DFT results

NdCu2Si2 (I4/mmm) by r2SCAN -> incompressibility 120 GPa
CoZn13 (C2/m) by r2SCAN -> incompressibility 103 GPa
LiMgAlF6 (P321) by r2SCAN -> incompressibility 86 GPa
CaSc2Au4Al (R-3m) by r2SCAN -> incompressibility 72 GPa
V6SnSb (Pm-3) by r2SCAN -> incompressibility 181 GPa
Cs2ReO3Cl3 (Pnma) by r2SCAN+rVV10 -> incompressibility 19 GPa
Co2Ni2Cu (P-3m1) by r2SCAN -> incompressibility 207 GPa
RbAlF4 (Pmmn) by r2SCAN -> incompressibility 50 GPa